## m-ZrO2, germanium–fluorine defect pair (Ge(Zr)–F(i)), charge -1, on the O site with 3 Zr at 2.05 to 2.16 Å, atom: O with 1 Ge at 1.83 Å and 3 Zr at 2.26 to 2.44 Å, 1.8 Å from the defect
r2SCAN meta-GGA results
O Bader charge q (ground state): -1.33 e
shift in the QTAIM atomic charge of O from its value in the defect-free crystal: 0.03 e

## bare Cu(111), reaction RuO4 → RuO3* + O* at a full inhibitor layer of methanesulfonic acid (bound by MeSO3H → CH3SO3* + ½ H2; 5.4 per nm²), less one molecule per cell,, 1.48 nm² cell, gas at 10 Pa
transition-state theory on rev-vdW-DF2//r²SCAN+rVV10 results
remark: not checked against measurements; the inhibitors move aside, over an unknown barrier; the reference layer relaxed to a lower form; with estimated vibrations
Arrhenius activation energy for reaction from the adsorbed state (250 °C): 1.29 eV
decadic logarithm of the rate coefficient in s⁻¹ for reaction out of the adsorbed state at 250 °C: 0.7
base-10 logarithm of the reverse rate coefficient in s⁻¹ at 250 °C: 9.8
log10 of the one-way (forward) rate per site in s⁻¹ at 250 °C, with no reverse reaction: -0.4

## transition state for conversion of RhF6 and N2H4 into Rh(NH2NH)F5 and HF by homogeneous vapor-phase protonolysis, quartet path
ωB97X-D3(BJ) results
H···F separation in the nascent bond: 0.97 Å
H–F Mayer bond order (forming bond): 0.85

## a-In–Ga–Zn–O with cation ratio In:Ga:Zn = 3:1:1, In atom (bonded to 6 O at 2.11 to 2.36 Å), defect-free, quenched sample 1
HSE06 on r²SCAN geometries results
remark: such values missed their lab check, which had only other elements; a learned potential made the glass
¹¹⁵In nuclear quadrupole coupling constant (C_Q): 180 MHz

## neutral Na atom interacting with a neutral Ta atom in vacuum, lowest electronic state found, relative to the separate atoms
scalar-relativistic ωB97M-V results
remark: not checked against measurements
E_int at R = 0.25 Å: 7663.1 eV
E_int at R = 0.3 Å: 4897.7 eV
E_int at R = 0.35 Å: 3247.5 eV
E_int at R = 0.4 Å: 2245.0 eV
E_int at R = 0.45 Å: 1602.3 eV
E_int at R = 0.5 Å: 1165.5 eV

## wurtzite-phase AlN(0001) layer between two platinum (001) contacts held at the same potential, 8 cation planes thick, fcc Pt strained to fit the film, abrupt single-domain model, planes counted from the interface that the polarization points away from
r²SCAN+rVV10 results
remark: not checked against measurements
average cation charge from Bader analysis in cation layer 7: 2.40 e
average cation charge from Bader analysis in cation layer 8: 2.34 e

## cubic Al (space group Fm-3m), in shear on (110) along [1-10], other stresses relaxed
r2SCAN meta-GGA results
remark: past the first instability in r2SCAN
strain perpendicular to the slip plane at a shear strain of 20%: -0.3 %
strain perpendicular to the slip plane at a shear strain of 21%: -0.5 %
strain perpendicular to the slip plane at a shear strain of 21.9%: -0.8 %
strain perpendicular to the slip plane at a shear strain of 22.8%: -1.2 %
strain perpendicular to the slip plane at a shear strain of 24.5%: -2.5 %

## a-InGaZnO4 cooled at a rate of 3 × 10¹² K/s, In atom (bonded to 5 O; 3.83 Å from the defect) at an O vacancy (charge +2; the missing O was bonded to 3 In; nearest metals In at 2.3 Å, In at 2.6 Å, In at 2.7 Å, Ga at 2.8 Å and Ga at 3.1 Å)
r2SCAN meta-GGA results
remark: not checked against measurements; a learned potential made the glass; without the cell's charged background, about 0.2 eV higher per unit of positive charge; with the core hole its sign may differ
initial-state ΔBE(In 1s) vs. the In mean in the defect-free film: 0.68 eV
In 1s binding energy shift without final-state effects, relative to the same atom in the absence of the defect: 0.22 eV

## rutile GeO2 (space group P42/mnm), germanium vacancy, charge -2, spin 1, about Ci symmetry, nucleus: O with 2 Ge at 1.77 to 1.78 Å, 2.77 Å from the atom with the most spin, mean of 2 alike
DD-PBE0 on HSE06 geometries results
a_iso(¹⁷O): -3.59 MHz
uniaxial hyperfine constant b of the oxygen-17 nucleus (A∥ = a + 2b): -1.64 MHz
atomic spin population (Voronoi partitioning): 0.018 electrons

## Na substituting for Ta in amorphous Ru50Ta50, mean over sites
PBEsol on r²SCAN geometries results
remark: not checked against measurements; a learned potential made the glass; only 1 site gave a value; sites were chosen for an easy hop of the host's atom
migration barrier into a neighboring Ta vacancy: 0.23 eV

## neutral Xe atom interacting with a neutral Lu atom in vacuum, lowest electronic state found
scalar-relativistic r²SCAN results
highest occupied molecular orbital energy at a separation of 0.9 Å: -3.61 eV
highest occupied molecular orbital energy at a separation of 1 Å: -3.81 eV
highest occupied molecular orbital energy at a separation of 1.1 Å: -3.97 eV
highest occupied molecular orbital energy at a separation of 1.2 Å: -3.48 eV
highest occupied molecular orbital energy at a separation of 1.3 Å: -2.85 eV
highest occupied molecular orbital energy at a separation of 1.4 Å: -3.45 eV

## bare Ru(0001), tetrakis(dimethylamido)hafnium adsorbed on a full inhibitor layer of methoxytrimethylsilane (bound by SiMe3(OMe) → SiC4H11O* + ½ H2; 2.5 per nm²), less one molecule per cell,, 1.57 nm² cell
transition-state theory on optB88-vdW//r²SCAN+rVV10 results
remark: not checked against measurements; with estimated vibrations
Arrhenius Ea for molecular desorption at 250 °C: 1.21 eV
150 °C rate constant for desorption as the intact molecule, as log10(k/s⁻¹): 9.1
250 °C rate constant for desorption as the intact molecule, as log10(k/s⁻¹): 11.9

## CHCC* on Si-terminated IrSi(011) (setting with b < a < c)
r²SCAN+rVV10//rev-vdW-DF2 results
remark: the same calculation in rev-vdW-DF2 missed its lab check
formation energy referenced to gas-phase CH4 and H2: 5.62 eV

## Al,Sc-codoped m-HfO2 (P21/c), 6.25% Al and 6.25% Sc per cation site, compensating V_O on 3.12% of O sites, stress-free, one quasi-random Hf28Al2Sc2O62 cell
r2SCAN meta-GGA results
remark: not checked against measurements
calculated bandgap (counting any defect levels): 4.2 eV

## NiAl(110) (clean surface), S atom (in OS; bonded to O, and to Ni and Al of the surface) of reacted SOCl2 (split into OS (on Al and Ni) and 2 × Cl (on Al and Ni)), coverage 1.08 per nm²
r²SCAN ΔSCF on r²SCAN+rVV10 geometries results
remark: not checked against measurements; other products may be lower
ΔBE(S 2p3/2) vs. S bonded to O and 2 Cl in SOCl2(g) (adsorbate-free surface work function added): -6.97 eV
initial-state part of the S 2p3/2 shift (relative to S bonded to O and 2 Cl in gaseous SOCl2, after adding the adsorbate-free surface's work function): -3.43 eV
final-state (screening) part of the S 2p3/2 shift (relative to S bonded to O and 2 Cl in gaseous SOCl2, after adding the adsorbate-free surface's work function): -3.54 eV

## tetragonal P42/nmc ZrO2 with La substituting 6.25% of the cation sites and charge-compensating vacancies on 1.56% of the O sites, clamped to the polar phase's (111) plane at +3% biaxial strain, in its own lowest orientation, one quasi-random Zr30La2O63 cell
r2SCAN meta-GGA results
remark: not checked against measurements; the tetragonal cell is distorted, and is tetragonal only on average
direction-averaged optical permittivity: 4.90